First-principles data

| Compound | Case | Method | Smallest-magnitude principal value of the ¹³C hyperfine tensor [MHz] | ¹³C hyperfine tensor eigenvalue with the second-largest absolute value [MHz] | ¹³C hyperfine tensor eigenvalue with the largest absolute value [MHz] | Part of the ¹³C hyperfine constant a_iso due to core-electron spin polarization [MHz] |
|---|---|---|---|---|---|---|
| 4H-silicon carbide | substitutional Ga on the Si site paired with a C-on-Si antisite, 4H polytype, charge 0, spin 1/2, on the hexagonal site of Si and the quasi-cubic site of Si, about Cs symmetry, nucleus: C with 1 C at 1.68 Å and 3 Si at 1.93 Å, 2.59 Å from the atom with the most spin | DFT-HSE06 | 17.4 | 17.6 | 33.4 | -5.45 |